Computed values

Si(111), with one CH3 on each top Si atom, one impact of a neutral 25 eV Ar atom, incident along the normal, aimed at a point 0.1 Å from the highest Si atom, on a line that passes 0.96 Å from H 2.3 Å above the top and 0.99 Å from H 2.3 Å above the top, slab at 0 K, at the moment of the greatest force on the projectile
functional: r2SCAN+rVV10 on r2SCAN geometries
remark: not checked against measurements; one trajectory, not a mean
potential energy (relative to the slab at rest and the projectile far away): 8.20 eV

α-cristobalite SiO₂(101), 4.9 ≡Si–OH per nm², one impact of a neutral 25 eV Ar atom, incident along the normal, aimed at a point 0.1 Å from the highest Si atom, on a line that passes 0.87 Å from O at the top and 1.68 Å from H 0.1 Å above the top, slab at 0 K, at the moment of the greatest force on the projectile
functional: r2SCAN+rVV10 on r2SCAN geometries
remark: not checked against measurements; one trajectory, not a mean
potential energy (relative to the slab at rest and the projectile far away): 6.53 eV